* orthorhombic Mg2InCuAl3Ge2 (Amm2): DFT (r2SCAN) volume 17.9 Å³ per atom
* tetragonal Ba2Pt3AgSn4 (P-4m2), neutral antisite tin on the platinum sublattice (5-fold site), periodic cell with 30 atoms: hybrid DFT (HSE06) density of states within about 0.4 eV of the Fermi level 0.408 states/eV per atom
* cubic ZrPt3(111), d_slab = 9.2 Å: hybrid DFT (HSE06) calculated band gap 0.00 eV
* orthorhombic Cu2InAlO4 (Pmma), neutral indium self-interstitial, 32 atoms per supercell, pure elements as reference: AM05 (remark: doubtful: it includes the strain energy of another functional's geometry) formation energy 3.40 eV
* NaAlSi (P4/nmm), Ga substituting for Si, 1 in 8: DFT (LDA) density of states within about 0.4 eV of the Fermi level 0.165 states/eV per atom
* Mg6La2Ge3, (10-10) film, about 7 Å thick (on the ordered crystal's own axes), with Sn for the outermost Ge: DFT-PBEsol mean distance to the nearest neighbour 2.855 Å, height between the outermost atoms 5.941 Å, distance from a replaced site to the nearest atom of the rest of the film 2.767 Å
* monoclinic TiV2NbO8 (Pm): optB88-vdW net magnetic moment 0.25 μB per atom
* TaCrP (P31m), neutral Cr vacancy, 27-atom cell, from the pure elements: r2SCAN+rVV10 (remark: doubtful: it includes the strain energy of another functional's geometry) formation energy 0.75 eV